r2SCAN+rVV10 gives the LaSF (001)/SnTe (100) interface a work of separation of 0.366 J/m², a shortest distance across of 3.02 Å and an interface dipole of 0.307 eV.

r2SCAN+rVV10 gives the trigonal La$_2$O$_3$ (0001)/RbErS$_2$ (0001) interface a work of separation of 0.208 J/m², a shortest distance across of 3.48 Å and an interface dipole of 0.252 eV.

r2SCAN+rVV10 gives the Pb (100)/NaMgF$_3$ (101) interface (remark: this method failed a lab check: work of separation) a work of separation of 0.313 J/m².

r2SCAN+rVV10 gives the MgTiO$_3$ (10$\bar{1}$4)/Zn$_2$SiO$_4$ (11$\bar{2}$0) interface a work of separation of 1.82 J/m², a shortest distance across of 1.91 Å and an interface dipole of -1.14 eV.

r2SCAN+rVV10 predicts that the CaCN$_2$ (01$\bar{1}$2)/cubic ZnS (100) interface, fit 2 has a work of separation of 0.763 J/m², a shortest distance across of 2.07 Å and an interface dipole of -1.22 eV.

r2SCAN+rVV10 gives Fm-3m Al(110) on P6/mmm YbSi2(10-11) a work of separation of 1.49 J/m² and a shortest distance across of 2.47 Å.

r2SCAN+rVV10 predicts that the cubic GaN (110)/TiO$_2$ (101) [I4$_1$/amd] interface has a work of separation of 0.800 J/m², a shortest distance across of 1.91 Å and an interface dipole of -0.142 eV.

r2SCAN+rVV10 predicts that Ag(001) on W2C(101) (ζ-Fe2N structure) has a work of separation of 2.67 J/m², a work of adhesion (at most twice the metal's surface energy) of 2.59 J/m², a contact angle of 0 degrees and a spacing of 1.93 Å.

r2SCAN+rVV10 gives the Sc$_3$InN (100)/LaVO$_4$ (001) interface (remark: this method failed a lab check: work of separation) a work of separation of 2.52 J/m².

r2SCAN+rVV10 gives the NbB$_2$ (10$\bar{1}$1)/Al (100) interface a work of separation of 2.41 J/m², a shortest distance across of 2.18 Å and a contact potential of 0.0967 eV.

r2SCAN+rVV10 gives the ZnO (10$\bar{1}$0)/t-HfO$_2$ (001) interface a work of separation of 1.57 J/m², a shortest distance across of 1.95 Å and an interface dipole of -0.794 eV.

r2SCAN+rVV10 gives the LiBr (100)/LiF (100) interface a work of separation of 0.201 J/m², a shortest distance across of 2.47 Å and an interface dipole of 1.26 eV.

r2SCAN+rVV10 gives Fm-3m Pt(111) on P4/mmm PdHg(111) a work of separation of 2.88 J/m², a shortest distance across of 2.61 Å and a contact potential of 1.28 eV.

r2SCAN+rVV10 predicts that the ZrGeO$_4$ (001)/Rb$_2$TeCl$_6$ (100) interface has a work of separation of 0.312 J/m², a shortest distance across of 2.82 Å and an interface dipole of 1.60 eV.

r2SCAN+rVV10 predicts that the SrMg$_2$As$_2$ (0001)/Cs$_2$SnCl$_6$ (111) interface has a work of separation of 0.525 J/m², a shortest distance across of 2.44 Å and an interface dipole of -1.29 eV.

r2SCAN+rVV10 predicts that the ZnF$_2$ (110)/TaON (11$\bar{1}$) interface has a work of separation of 1.85 J/m², a shortest distance across of 1.96 Å and an interface dipole of 0.477 eV.